Formula  Space group  System  Theory  net p-electron spin within the atom's projector augmented-wave sphere [electrons]
baddeleyite-type HfO2  -  V_O-S_O pair, charge +1, spin 1/2, on the O site with 3 Hf at a mean 2.08 Å and the O site with 3 Hf at a mean 2.08 Å, about C1 symmetry, nucleus: O with 4 Hf at 2.10 to 2.29 Å, 2.15 Å from the atom with the most spin  HSE  0.014
monoclinic Ga2O3  -  Li_Ga-Cl_O pair, charge +1, spin 1, on the Ga site with 4 O at a mean 1.84 Å and the O site with 3 Ga at a mean 1.91 Å, about Cs symmetry, nucleus: Li with 3 O at 1.78 to 1.84 Å and 1 Cl at 2.24 Å, part of the defect, 1.84 Å from the atom with the most spin  HSE  -0.002
alpha-Al2O3  R-3c  Ga_Al-Cl_O pair, charge +2, spin 1/2, about C1 symmetry, nucleus: O with 3 Al at 1.86 to 2.01 Å, with the most spin  HSE  0.507
wurtzite AlN  P63mc  S on N's site next to Zn on Al's site, charge +1, spin 1/2, about Cs symmetry, nucleus: N with 4 Al at 1.89 to 1.90 Å, 2.91 Å from the atom with the most spin, mean of 2 alike  HSE  0.039